crystal & space group & system & method & result \\
\hline
IrPtCu$_2$Al$_4$ & P3m1, #156 & - & DFT-LDA & density of states within about 0.2 eV of the Fermi energy 0.290 states/eV per atom \\
Sc$_4$As$_3$S & Cmmm, #65 & +2% biaxial strain in the (001) plane, other dimensions held & DFT (PBEsol) & density of states within about 0.2 eV of the Fermi energy 0.245 states/eV per atom; strain-induced change in total energy 10.55 meV per atom; mean in-plane stress σ$_∥$ (positive = tensile) 4.206 GPa \\
Cu$_2$P & Fm$\bar{3}$m, #225 & - & TPSS & density of states within about 0.2 eV of the Fermi energy 0.390 states/eV per atom; average Fermi velocity 7.794 10⁵ m/s \\
Ti4ZnInN2 & P-6m2 & - & optB88-vdW & density of states within about 0.2 eV of the Fermi energy 0.502 states/eV per atom \\
V$_4$WOs & Cmmm, #65 & - & DFT (PBEsol) & density of states within about 0.2 eV of the Fermi energy 0.474 states/eV per atom; Voigt–Reuss–Hill shear modulus 124.0 GPa; aggregate Young's modulus Y (VRH) 321.2 GPa; Poisson's ratio (Voigt–Reuss–Hill average) 0.295; isotropic aggregate V$_P$ 5.976 km s⁻¹; polycrystalline transverse sound velocity 3.224 km s⁻¹ \\
RhCu$_2$ & Immm, #71 & - & r2SCAN meta-GGA & density of states within about 0.2 eV of the Fermi energy 1.018 states/eV per atom; average Fermi velocity 3.186 10⁵ m/s; Drude plasma energy ħω_p averaged over directions 5.672 eV; direction-averaged ρλ 7.429 10⁻¹⁶ Ω m² \\
Au$_2$Cu$_2$SnSb & I4mm, #107 & -2% biaxial strain in the (001) plane & DFT (PBEsol) & density of states within about 0.2 eV of the Fermi energy 0.326 states/eV per atom; strain-induced change in total energy 3.691 meV per atom; mean in-plane stress σ$_∥$ (positive = tensile) -1.866 GPa \\
Y$_2$VPt$_3$ & R$\bar{3}$m, #166 & - & DFT-LDA & density of states within about 0.2 eV of the Fermi energy 1.062 states/eV per atom; DOS spin polarization near E$_F$ 23.19 %; largest local magnetic moment (spin contribution) 1.037 μ_B \\
α′-Ag$_3$In & Pm$\bar{3}$m, #221 & - & HISS & density of states within about 0.2 eV of the Fermi energy 0.233 states/eV per atom; average Fermi velocity 14.95 10⁵ m/s \\
Ta$_3$MoW$_4$ & Cmmm, #65 & - & optB88-vdW & density of states within about 0.2 eV of the Fermi energy 0.476 states/eV per atom \\
RuAl$_5$ & P$\bar{6}$2m, #189 & - & r²SCAN+rVV10 & density of states within about 0.2 eV of the Fermi energy 0.398 states/eV per atom \\
MgPt$_2$Ni & Cmmm, #65 & - & r2SCAN meta-GGA & density of states within about 0.2 eV of the Fermi energy 0.617 states/eV per atom; average Fermi velocity 4.688 10⁵ m/s; DOS spin polarization near E$_F$ -46.28 %; largest local magnetic moment (spin contribution) 0.877 μ_B \\